Simulation summary

Compound & Symmetry & Theory & Mean atomic volume [Å^3/atom] \\
\hline
Hf2TiN4 & Pnma & DFT-r2SCAN & 11.1 \\
LiSrP & Pnma & DFT-r2SCAN & 21.7 \\